compound & symmetry & case & method & maximum local spin moment [μ_B] \\
\hline
Ga3Mn2 (110) & P4/m & 8.5 Å film & HSE06 & 4.349 \\
Sn2Zn2Eu (100) & P4/nmm & 4.5 Å film & r2SCAN & 6.919 \\
ZnMnAsO & P4mm & - & EV93 & 3.990 \\
RhKF6 & - & slab cut parallel to the (11-20) plane, about 8 Å thick & r2SCAN & 1.114 \\
Sc4N2Se3 & C2/m & neutral Sc vacancy (V_{Sc}) (11-fold site), 27-atom cell & PBEsol & 0.325 \\
CoBaTe2O8 (100) & C2/m & 8.4 Å film & HISS & 1.885 \\
BaIrSbO6 & P312 & - & r2SCAN+D3(BJ)-ATM & 0.979 \\
BiIn8As9 & R3m & far pair & LDA & 0.000 \\